compound  space group  case  method  remark  result
clean W(110) surface  -  reaction [C2H3O2]* + Mo(cht)(CO)3 → [C2H3O2]Mo(cht)(CO)2* + CO (Mo(cht)(CO)3 = tricarbonyl(cycloheptatriene)molybdenum) at a full inhibitor layer of acetic acid (bound by AcOH → C2H3O2* + ½ H2; 7.4 per nm²), less one molecule per cell,, 1.48 nm² surface unit cell  r2SCAN+rVV10  not checked against measurements; a lower path may exist; from a constrained structure, not a true saddle  transition-state energy (relative to the separated reactants) 1.82 eV; activation barrier (from the adsorbed state) 2.36 eV
gas-phase reaction CHCCHCHCCH → CHCCHCCCH + H  -  -  a collision-limit estimate on ωB97M-V//PBE0-D3(BJ) with Lindemann falloff  not checked against measurements  log10 of an upper bound on the rate constant in s⁻¹ (300 °C, in 100 Pa of N2) -21.3
the intermediate in the aqueous cleavage of the Ga-N bond of [Ga(OH)3-NH2]⁻ (a cluster model of GaN in an alkali) by H3PO4  -  3 further explicit waters, etchant at 1 mol/L, a path on which the metal first binds the new group; at this point: with the bond whole and a new group other than water on the metal  B3LYP-D4/C-PCM  -  Ga-N distance (bond to the leaving group) 1.986 Å
SiO2/Si0.5Ge0.5(001) with the substrate at its relaxed lattice constant  -  O atom (bonded to 2 Si at 1.60 to 1.63 Å with an angle of 135°; 3.4 Å from the defect's centre; 1.6 Å into the amorphous SiO2 from the interface) at a Ge dangling bond (backed by two Si and one Ge) (charge 0; spin moment 1 μB; 0.5 Å into the Si0.5Ge0.5 from the interface) in a stack  HSE06 ΔSCF  atoms' shifts narrowly missed their lab check; one small model of the interface; the alloy is an ordered stand-in; the mean of any spin-split line  core-level O 1s binding-energy shift (relative to the same atom without the defect) -0.04 eV
dissociation of adsorbed Al(N(CH3)2)(Cp) into adsorbed Al(N(CH3)2) and adsorbed Cp on the Al/Co-terminated CoAl(110) surface  -  -  r2SCAN+rVV10//rev-vdW-DF2  the same calculation in rev-vdW-DF2 missed its lab check; the slab's lower magnetic state isn't used  activation barrier from the adsorbed reactant 0.55 eV
TiAlN2  I4_1/amd  substitutional Cu impurity at the N site (Cu_N), alloy with ordered site occupancies  r²SCAN  -  Bader charge of Cu -1.65 e; magnetic moment of Cu 0.0 μB; relaxation volume 11.5 Å³; shortest Cu-Ti distance 2.19 Å; shortest Cu-Al distance 2.24 Å
polar Pca2₁ HfO2 containing In on 6.25% of cation sites together with compensating O-site vacancies on 1.56% of O sites  -  (111) layer biaxially strained by -2%, one Hf30In2O63 quasirandom cell, no configurational averaging  r2SCAN+rVV10  -  mean Born effective charge of In 3.61 e; mean Born effective charge of Hf 5.17 e; mean Born effective charge of O -2.58 e
gas-phase elimination of an atomic fluorine anion from ReO2F⁻ to leave ReO2  -  -  ωB97M-V//ωB97X-D3(BJ)  not checked against measurements  dissociation energy at 0 K 4.97 eV
gas-phase dissociative ionization e⁻ + Rh(EtCp)2 → Rh(EtCp) + EtCp⁺ + 2 e⁻  -  -  PBE0-D3(BJ)//ωB97X-D3(BJ)  not checked against measurements; a ground state's spin is unsure  thermochemical threshold energy at 0 K 11.60 eV
InGaZnO4 (amorphous, low density, 5.53 g/cm³)  -  Ga atom (bonded to 4 O at 1.84 to 1.88 Å), quenched sample no. 5, free of defects  r2SCAN with semicore states  such values missed their lab check; a learned potential made the glass  quadrupole coupling C_Q of ⁷¹Ga 14.1 MHz
zinc-blende Si0.5Ge0.5  -  substitutional P impurity at the Ge site (P_Ge), ordered alloy, lowest-energy configuration for each charge state  r²SCAN  not checked against measurements  isotropic principal value of the elastic dipole (positive if it expands the crystal) (charge +1, Fermi level at the valence band top) -2.6 eV
the aqueous cleavage of the Si-N bond of Si(OH)2-NH in the ring Si(OH)2NH(SiH2NH)2 (a cluster model of silicon nitride) by water (helped by H3PO4)  -  3 further explicit waters, etchant at 1 mol/L, associative path  LC-ωPBE-D3(BJ)/SMD//B3LYP-D4  this method missed its lab check  Gibbs energy of the fourth transition state relative to the separated reactants (Si-N breaks, 25 °C) 30.2 kJ/mol; Gibbs energy of the product complex relative to the separated reactants (25 °C) -29.9 kJ/mol
gaseous SbH2Et  -  name: ethyldihydridoantimony  ωB97X-D3(BJ)  -  Sb-H distance (center to ligand) 1.704 Å; Sb-C distance (center to ligand) 2.152 Å; C-Sb-H angle 94 degrees; H-Sb-H angle 92 degrees
the gas-phase reaction Sc(C5Me5)3 → Sc(C5Me5)2 + C5Me5  -  -  PBE0-D3(BJ)  -  shortest Sc-C distance to the leaving ligand in the reactant 2.405 Å; longest Sc-C distance to the leaving ligand in the reactant 4.138 Å; total Wiberg-Mayer bond order to the leaving ligand 0.61; relaxed force constant of the bond that breaks 69 N/m; Bader charge on the leaving ligand in the reactant -0.69 e; electronic dissociation energy to unrelaxed fragments 318 kJ/mol
gaseous RhCl3  -  -  r2SCAN-D4//PBE0-D3(BJ)  a ground state's spin is unsure  energy of the triplet relative to the singlet -21.0 kJ/mol; energy of the quintet relative to the singlet -0.6 kJ/mol
amorphous SiO2 with 4.1 OH/nm²  -  (1,3-cyclohexadiene)(p-cymene)ruthenium adsorbed on a full inhibitor layer of bis(dimethylamino)dimethylsilane (bound by SiMe2(NMe2)2 + H* → SiC4H12N* + C2H7N; 2.1 per nm²), less one molecule per cell,, 1.45 nm² surface unit cell  transition-state theory on optB88-vdW//r2SCAN+rVV10  not checked against measurements; one patch of a glass that a learned potential made; the reference layer relaxed to a lower form; the slab has a lower form; with estimated vibrations  Arrhenius activation energy of molecular desorption (250 °C) 1.18 eV; log10 of the rate constant of molecular desorption in s⁻¹ (150 °C) 4.8; log10 of the rate constant of molecular desorption in s⁻¹ (250 °C) 7.5; log10 of the rate constant of molecular desorption in s⁻¹ (350 °C) 9.3